Calculated properties

Formula; Space group; Theory; Optical reflectivity R at 450 nm [%]; Optical reflectivity R at 550 nm [%]; Optical reflectivity R at 633 nm [%]; Optical reflectivity R at 650 nm [%]
ScHf3Zr3N8; R-3m; DFT-r2SCAN; 17; 14; 21; 20
ScPtZn4; Pmma; DFT-r2SCAN; 55; 55; 59; 59
CaRhIn4; Cmcm; DFT-r2SCAN; 58; 62; 67; 67
Nb3Rh2Ir3; Pmmm; DFT-r2SCAN; 62; 62; 61; 61